| Crystal | Method | Remark | Result |
|---|---|---|---|
| germanium-tellurium-selenium glass (34 at.% Ge, 24.4 at.% Te and 41.6 at.% Se) | a learned potential | - | density 4.569 g/cm^3; atomic number density 31.03 atoms/nm³; mean number of nearest neighbours per atom 2.70 |
| Zr₁₇.₂Ti₁₁.₃Bi₅.₈O₆₅.₇ glass | r²SCAN with HSE06's shift | a learned potential made the glass | calculated Tauc gap 4.02 eV |
| germanium-tellurium-selenium glass (15 at.% Ge, 51 at.% Te and 34 at.% Se) | r²SCAN with HSE06's shift | a learned potential made the glass | refractive index at 1550 nm 3.538 |
| amorphous Co44Fe40Y16 | r²SCAN | a learned potential made the glass | density 7.150 g/cm^3; mean number of nearest neighbours 12.2; mean bond distance 2.711 Å; E_form 0.0316 eV/atom |
| amorphous Si89Y6Al5 oxynitride with 79% N | r²SCAN | a learned potential made the glass | zero-frequency dielectric constant 8.57 |
| Si₂₉.₅B₈.₃O₄₃.₅N₁₈.₇ glass | r²SCAN+rVV10 | a learned potential made the glass | density 2.335 g/cm^3; elastic modulus 91.7 GPa; mean coordination of the cations 3.75; mean bond distance 1.623 Å; E_form -2.22 eV/atom |
| amorphous As50Sb18Te32 | r²SCAN | a learned potential made the glass | zero-frequency dielectric constant 30.6 |
| Ge₂PTe₃Se₄ glass | r²SCAN with HSE06's shift | a learned potential made the glass | refractive index at 1550 nm 3.108 |